DFT results

At the r2SCAN+rVV10 level, polar orthorhombic (Pca21) ZrO2 with Y on 3.12% of the cation sites and H on 1.56% of the anion sites (stress-free, one quasi-random Zr31YO63H cell, single domain, axis 1 the long one and 3 along the polarization as counted from fluorite) (remark: not checked against measurements) shows a stiffness coefficient C11 of 370 GPa, a stiffness coefficient C22 of 383 GPa, a stiffness coefficient C33 of 371 GPa, a stiffness coefficient C23 of 125 GPa, a stiffness coefficient C13 of 110 GPa and a stiffness coefficient C12 of 145 GPa.
At the LDA level, wurtzite Zn₀.₆₇Mg₀.₃₃O alloyed with Ca at 16.7% of the cation sites (stress-free, one quasi-random Zn24Mg16Ca8O48 cell, single domain) (remark: not checked against measurements) shows a stiffness coefficient C11 of 187 GPa, a stiffness coefficient C12 of 119 GPa, a stiffness coefficient C13 of 108 GPa, a stiffness coefficient C33 of 138 GPa and a stiffness coefficient C44 of 41 GPa.
According to PBEsol, wurtzite ZnS with Cd on 8.33% of the cation sites (stress-free, one quasi-random Zn44Cd4S48 cell, single domain) (remark: not checked against measurements) has a stiffness coefficient C11 of 121 GPa, a stiffness coefficient C12 of 59 GPa, a stiffness coefficient C13 of 46 GPa, a stiffness coefficient C33 of 143 GPa and a stiffness coefficient C44 of 27 GPa.
According to r2SCAN+rVV10, vacancy-compensated Na-doped wurtzite Zn₀.₆₇Mg₀.₃₃O (Na on 8.33% of cation sites, vacancies on 4.17% of O sites) (stress-free, one quasi-random Zn28Mg16Na4O46 cell, single domain) (remark: not checked against measurements) has a stiffness coefficient C11 of 165 GPa, a stiffness coefficient C12 of 98 GPa, a stiffness coefficient C13 of 85 GPa, a stiffness coefficient C33 of 148 GPa and a stiffness coefficient C44 of 36 GPa.
At the PBEsol level, polar orthorhombic ZrO₂ (space group Pca2_1) with 12.5% of the cations replaced by Sc and 6.25% by W (stress-free, one quasi-random Zr26Sc4W2O64 cell, single domain, axis 1 the long one and 3 along the polarization as counted from fluorite) (remark: not checked against measurements) shows a stiffness coefficient C11 of 315 GPa, a stiffness coefficient C22 of 347 GPa, a stiffness coefficient C33 of 349 GPa, a stiffness coefficient C23 of 114 GPa, a stiffness coefficient C13 of 91 GPa and a stiffness coefficient C12 of 118 GPa.
At the PBEsol level, polar orthorhombic ZrO₂ (space group Pca2_1) with 6.25% of the cations replaced by Zn and 6.25% by Mo (stress-free, one quasi-random Zr28Zn2Mo2O64 cell, single domain, axis 1 the long one and 3 along the polarization as counted from fluorite) (remark: not checked against measurements) shows a stiffness coefficient C11 of 300 GPa, a stiffness coefficient C22 of 341 GPa, a stiffness coefficient C33 of 342 GPa, a stiffness coefficient C23 of 117 GPa, a stiffness coefficient C13 of 91 GPa and a stiffness coefficient C12 of 116 GPa.
According to LDA, wurtzite GaN with Be on 4.17% of the cation sites and Hf on 4.17% of the cation sites (stress-free, one quasi-random Ga44Be2Hf2N48 cell, single domain) (remark: not checked against measurements) has a stiffness coefficient C11 of 352 GPa, a stiffness coefficient C12 of 138 GPa, a stiffness coefficient C13 of 107 GPa, a stiffness coefficient C33 of 384 GPa and a stiffness coefficient C44 of 92 GPa.
At the LDA level, Ga-substituted wurtzite ZnO (cation-site fraction 12.5%) with compensating cation vacancies (cation-site fraction 6.25%) (stress-free, one quasi-random Zn39Ga6O48 cell, single domain) (remark: not checked against measurements) shows a stiffness coefficient C11 of 188 GPa, a stiffness coefficient C12 of 113 GPa, a stiffness coefficient C13 of 96 GPa, a stiffness coefficient C33 of 188 GPa and a stiffness coefficient C44 of 37 GPa.